DFT results

With r2SCAN, we obtain for Al₂GeTe [I4̄2d] an optical dielectric constant calculated with r2SCAN of 10.04.
With PBEsol, we obtain for LiCu4Ge [F-43m] a shear elastic modulus of 28 GPa and a tensile modulus of 78 GPa.
Calculations on KMo₂O₅ [Pnma] with r2SCAN yield a density of 4.63 g/cc, an energy relative to competing phases of 128 meV atom⁻¹ and an E_coh per atom of 5.35 eV atom⁻¹.
Calculations on AsTe₂ [C2] with r²SCAN+rVV10 yield a net spin moment of 0.00 μB/atom.
With r²SCAN+rVV10, we obtain for KSc₄Zr₆C₉F₂ [R3̄m] a formation energy per atom of -1.27 eV atom⁻¹.
With r2SCAN, we obtain for pyrochlore gadolinium ruthenate a volume of 12.2 A^3/atom.
With r²SCAN+rVV10, we obtain for the (103) surface of Pt2ZnAl [P4/mmm] a work function of 4.74 eV.
Calculations on Ta₂WC₃ [Pnma] with r2SCAN yield a shear elastic modulus of 242 GPa and a tensile modulus of 591 GPa.
With r²SCAN+rVV10, we obtain for the ordered In₀.₅Ga₀.₅Te (112̄3) surface [R3m] (remark: perhaps lowered by a distortion) a surface energy per unit area of 0.27 J m-2.
Calculations on the (21-30) surface of La3CSb [P63/mmc] with r2SCAN yield a surface energy per unit area of 0.63 J m-2.
Calculations on TlZr₄Te₅ [P6̄m2] with r2SCAN yield a density of 7.56 g/cc, an energy relative to competing phases of 25 meV atom⁻¹, an E_coh per atom of 4.56 eV atom⁻¹ and a D(E_F) of 0.42 per eV per atom.
Calculations on SiO₂ (silica) [Ibam] with r2SCAN yield an equilibrium crystal shape (ECS) elongation of 1.04, a particle flatness (Wulff model) of 1.25, a percentage of total facet area from the dominant form in the equilibrium morphology of 32 %, a Wulff-shape surface energy Σγ_hkl A_hkl/ΣA_hkl of 1.71 J m-2 and a formation energy ΔE_f for a 5 nm crystallite of -2.831 eV atom⁻¹. Experiment gives SiO2 (phase not stated) a mean surface energy of 0.287 J/m².